Computed values

crystal & space group & system & theory & remark & result & measured \\
\hline
SrGeP2 & I-42d, no. 122 & - & r²SCAN & - & enthalpy of formation -0.68 eV/atom & - \\
SnGeSTe & R3m & +1.6% biaxial strain in the (0001) plane & GGA-PBEsol & - & length of lattice vector a 4.174 angstrom; c-axis lattice parameter 20.15 angstrom; mass per unit volume 5.750 g/cm^3; nearest-neighbor distance averaged over all atoms 2.807 angstrom; shortest S–neighbor distance in the first coordination shell 2.761 angstrom; distance from S to its farthest first-shell neighbor 2.921 angstrom & - \\
SnHgSTe & C2/m, no. 12 & at the lattice parameters of PbSnSTe & r²SCAN & - & DOS within ~0.2 eV of E_F 0.463 states/eV per atom & - \\
Bi2EuLi3S6 & C2/m, no. 12 & - & HSE06 & doubtful & calculated E_g 0.46 eV & - \\
AlGaAsSb & P3m1, no. 156 & - & TASK & - & calculated direct band gap 1.521 eV & - \\
CoI3 & R-3, no. 148 & - & rVV10 & - & lowest optical phonon frequency at Γ (imaginary shown as negative) 58.32 1/cm & - \\
TaYO4 & I-4m2, no. 119 & - & LDA & without LO-TO splitting & maximum zone-center phonon frequency (no LO-TO splitting) 722 1/cm & TaYO4 (M fergusonite (monoclinic)): highest zone-centre phonon = 825 cm⁻¹ (Raman-active modes only, Raman spectroscopy) \\
CuIrCa & Imma, no. 74 & - & GGA-PBEsol & - & DOS within ~0.2 eV of E_F 0.781 states/eV per atom; G_Hill 51.45 GPa; VRH Young's modulus 136.0 GPa; direction-averaged ω_p 3.749 eV; directionally averaged resistivity–mean free path product 12.82 10⁻¹⁶ Ω m²; VRH Poisson's ratio 0.322 & - \\